strontium gallium tantalate [C2/m, no. 12] by r²SCAN → electrons per atom (filled shells, O 2p) 5.1, band centre from the valence band top (filled shells, O 2p) -2.05 eV
NiP4Si3 [I-42m, no. 121] by r²SCAN → bulk modulus 116 GPa